r²SCAN run on alpha-quartz SiO2 (space group P3221), Al on Si's site next to a vacancy of O, charge +1, atom: O with 1 Si at 1.61 Å and 1 Al at 1.68 Å, 1.7 Å from the defect finished: ground-state Bader charge of O = -1.60 e, O Bader charge variation ΔQ with respect to the perfect lattice = 0.02 e
r2SCAN+rVV10 with HSE06 band edges run on zincblende indium monoarsenide (space group F4̄3m), interstitial Ta (Taᵢ) (remark: a lower state may be missing; spin-orbit coupling matters here, and is left out; less sure for a partly filled d or f shell; an unsure finite-size correction; this method missed its lab check) finished: transition level (+4/+3) above E_v = 0.38 eV, transition level (+4/+3) below E_c = 0.04 eV